* surface reaction HCl* + O* → OH* + Cl* on the Co/Si-terminated CoSi2(110) surface: harmonic transition-state theory on rev-vdW-DF2 (remark: this method missed its lab check on barriers; a lower minimum lies just before the saddle) log10 k_fwd (s⁻¹ per site, unit coverages) at 200 °C 13.0, log10 k_fwd (s⁻¹ per site, unit coverages) at 300 °C 13.1, log10 k_fwd (s⁻¹ per site, unit coverages) at 400 °C 13.1
* HCOOH* → COOH* + H* on Rh(111): harmonic transition-state theory on r2SCAN+rVV10//rev-vdW-DF2 (remark: the same calculation in rev-vdW-DF2 missed its lab check on barriers; the saddle is mainly another motion than the bond's breaking; the slab's lower magnetic state isn't used) log10 of the forward rate coefficient in s⁻¹ at 200 °C 8.8, log10 of the forward rate coefficient in s⁻¹ at 300 °C 9.5, log10 of the forward rate coefficient in s⁻¹ at 400 °C 9.9, lg(k_rev/s⁻¹) at 300 °C, site-normalised, unit coverages 2.7, log10 of the reaction probability per incident gas molecule at 300 °C 0.0
* α-cristobalite SiO2(101) with 4.9 single silanols per nm², reaction O-AlMe2* + H2O → O-AlMe(OH)* + CH4 (co-reactant's ligand exchange; following O-H* + AlMe3 → O-AlMe2* + CH4; the grafted Al is bonded to one O and one OH of the surface), 1.63 nm² cell: r2SCAN+rVV10 (remark: not checked against measurements) precursor-state adsorption energy before reaction (negative = bound) -0.94 eV, energy change on going from the separated reactants to the separated products -1.53 eV, reaction energy at the most stable site found, from separated reactants to separated products -1.90 eV, reaction energy from separated reactants to adsorbed products, before desorption -1.21 eV
* fluorinated m-HfO2(-111) with 18.3 F/nm², reaction Hf* + F* + HNMe2(g) → Hf(NMe2)* + HF(g) at a top Hf atom (originally bonded to already come out onto the surface, 6.3 Å from its site, and has 6 F), restructured surface, 1.31 nm² supercell: ωB97M-V//r2SCAN+rVV10 (remark: not checked against measurements; the surface has many rebuilt forms, and lower ones may exist; the surface is metastable, as it has a lower form) reaction energy of the ligand uptake step 0.94 eV
* Al(CH3)2I on Mo(111): rev-vdW-DF2 (remark: this method missed its lab check; some starts fell apart, so it may be short-lived) ΔE_ads (negative for stable adsorption) -3.52 eV, formation energy ΔE_f with respect to solid aluminum and gaseous CH4, HI and H2 -3.25 eV
* Ru(0001), with a quarter layer of O in hcp hollows (2×2), reaction MoF6 → MoF5* + F*, 1.01 nm² cell, gas at 10 Pa: transition-state theory on optB88-vdW//r2SCAN+rVV10 (remark: r2SCAN+rVV10 missed its lab check on sticking probabilities; a structure isn't fully relaxed; the product can fall back, so it assumes a further step that takes 1 s) log10 of the site-normalized net reaction rate in s⁻¹ at 150 °C, with competing channels neglected 4.2, log10 of the site-normalized net reaction rate in s⁻¹ at 250 °C, with competing channels neglected 3.0, log10 of the site-normalized net reaction rate in s⁻¹ at 350 °C, with competing channels neglected 0.6, log10 of the site-normalized net reaction rate in s⁻¹ at 450 °C, with competing channels neglected -1.1
* MgO, point defect Ga_{Mg}, using elemental reference phases for the atomic chemical potentials: hybrid DFT (HSE06) (remark: a lower state may be missing; not checked against measurements) defect formation enthalpy with the Fermi energy at midgap 2.38 eV, stable charge state q at midgap E_F 1 e, formation energy at the VBM for charge state +1 -0.89 eV, formation energy at the VBM for charge state -1 10.48 eV
* amorphous oxide with a metal composition of In:Ga:Zn = 5:1:3, Zn atom (bonded to 4 O at 1.92 to 1.99 Å), no defects, quench #1: HSE06 on r2SCAN geometries (remark: such values missed their lab check; a learned potential made the glass) nuclear quadrupole coupling constant C_Q of ⁶⁷Zn -19.8 MHz
* La-substituted wurtzite Al0.67Sc0.33N (16.7% cation-site substitution), (0001) film, +1% biaxial strain, Al24Sc16La8N48 SQS cell, homogeneous polarization switching via the h-BN-like structure: HSE06 on r2SCAN+rVV10 geometries (remark: not checked against measurements) polarisation switching barrier 215.8 meV per formula unit
* isolated system of one neutral tantalum atom and one neutral platinum atom, state: lowest found, energy reference: free atoms: scalar-relativistic r2SCAN (remark: not checked against measurements) interatomic potential energy U(r) at r = 1 Å 288.6 eV
* (-111)-oriented monoclinic ZrO2 after surface hydroxylation (4.5 × 10¹⁴ OH/cm² in bridging sites), C atom (in C9H17N2O3Zr; bonded to H, 2 C and Zr; C-C 1.41 to 1.52 Å, C-Zr 2.50 Å; one of 2 alike) of the adsorbed product of the step O-Zr(C5H5)(NMe2)2* + O3 → O-Zr(NMe2)2(C5H5O3)* (earlier: ZrCp(NMe2)3 binds at O-H and loses NMe2 as HNMe2), adsorbed at a surface density of 0.75 × 10¹⁴ per cm²: PBEsol ΔSCF on r2SCAN+rVV10 geometries (remark: not checked against measurements; the product may have lower forms) core-level C 1s binding-energy shift (relative to C bonded to H, 2 C and Zr in gaseous ZrCp(NMe2)3) -1.32 eV
* CH3CH(CH3)N(ads) on NiAl(110) with Al/Ni termination: rev-vdW-DF2 net atoms-in-molecules (AIM) charge of the adsorbate -1.33 e, ΔΦ_ads at an area of 0.94 nm² per adsorbate -0.50 eV, highest harmonic wavenumber of the adsorbate 3010 cm⁻¹
* loss of NH2 from HfF(NH2) to give HfF in the gas phase: ωB97M-V//ωB97X-D3(BJ) (remark: not checked against measurements; the spin-orbit correction may lower a closed shell slightly too much) energy required to break the bond at T = 0 K 4.38 eV
* 2H-WSe2 (P63/mmc), interstitial H: r2SCAN+rVV10 QTAIM charge of the H atom with the defect in the +1 charge state -0.40 e, QTAIM charge of the H atom with the defect in the 0 charge state -0.35 e, QTAIM charge of the H atom with the defect in the -1 charge state -0.34 e
* [RuO4] (solvent: water), singlet tetrahedral complex: B3LYP-D4/C-PCM with no outer waters highest harmonic vibrational frequency 969 cm⁻¹
* centrosymmetric orthorhombic (Pbcn) Hf0.5Zr0.5O2 with Ti dopants on 6.25% of the metal sites, epitaxially strained to the (001) plane of the polar phase at -1% biaxial strain, in its own lowest-energy orientation, single Hf15Zr15Ti2O64 SQS: r2SCAN+rVV10 ECN of Ti 5.6, mean bond distance of Ti to its bonded neighbours 1.970 angstrom, ECN of Hf 5.8, mean bond distance of Hf to its bonded neighbours 2.082 angstrom, ECN of Zr 5.8, mean bond distance of Zr to its bonded neighbours 2.099 angstrom
* an adlayer of atomic Nb on Si-terminated NbSi2(10-12), 1.53 nm² cell: optB88-vdW//rev-vdW-DF2 (remark: not checked against measurements; the surface itself rearranges; at best metastable in rev-vdW-DF2; may be far too high, as forms that rebuild the surface were set aside) mean formation energy per adsorbate under Nb-rich conditions (μ_Nb of the bulk solid) at 16.9 nm⁻² 0.27 eV
* bare a-Al2O3, HfCl4 adsorbed on a full inhibitor layer of (dimethylamino)trimethylsilane (bound by SiMe3(NMe2) → SiC4H12N* + CH3*; 0.9 per nm²), 1.11 nm² surface unit cell, gas-phase pressure of 10 Pa: transition-state theory on r2SCAN+rVV10 (remark: not checked against measurements; one patch of a glass that a learned potential made; with estimated vibrations) lg θ_eq for molecular adsorption at 250 °C, with no reactions considered 0.0
* reaction Pt(MeCp)(CH3)* → Pt(MeCp)* + CH3* on Pt(111): optB88-vdW//rev-vdW-DF2 (remark: this method puts whole depositions too far uphill) reaction energy with each species adsorbed separately -0.15 eV
* aqueous Si–H cleavage reaction between H3PO4 and Si(OSiH3)3-H (a molecular model of the native oxide layer on Si), 3 additional explicit water molecules, 1 M etchant, associative mechanism: LC-ωPBE-D3(BJ)/SMD//B3LYP-D4 (remark: this method missed its lab check; the change with temperature is unreliable) log10 k (Eyring, per bond, k in s⁻¹, 80 °C, 1 M etchant) -4.8, log10 k (Eyring, per bond, k in s⁻¹, 160 °C, 1 M etchant) -3.7
* 4H-SiC, point defect N_{i}, spin magnetic moments of 0 and 1 μB in charge states +1 and 0, respectively: HISS (remark: from an extrapolated curve; such barriers missed their lab check, and real ones can be far lower) electron capture barrier E_b (classical, CCD, initial charge state q = +1) 1.99 eV
* pristine TiN(100), MoO2Cl2 adsorbed on a full inhibitor layer of 1,3-dimethylimidazol-2-ylidene (bound by IMe → C5H7N2* + ½ H2; 3.4 per nm²), 1.78 nm² surface unit cell, gas-phase pressure of 10 Pa: transition-state theory on optB88-vdW//r2SCAN+rVV10 (remark: not checked against measurements; its electronic state is in doubt; with estimated vibrations) lg θ_eq for molecular adsorption at 400 °C, with no reactions considered 0.0
* SiHCl2 adsorbed on Co/Si-terminated CoSi(100) precovered with 20.5 Co per nm², 1.17 nm² cell: r2SCAN+rVV10//rev-vdW-DF2 (remark: the same calculation in rev-vdW-DF2 missed its lab check on clean surfaces; the energy of spin polarization is rev-vdW-DF2's; an adsorbed state may be short-lived; the slab's lower magnetic state isn't used) ΔE_form with HCl, SiH4 and H2 gases as the energy reference -4.43 eV
* a Si dangling bond (backed by three C) near the interface of SiO2 on 4H-SiC(11-20), 0.8 Å into the 4H-SiC from interface 2: TASK (remark: one site in one model; the same calculation in HSE06 failed its lab check) defect effective U parameter centered on charge state 0 1.42 eV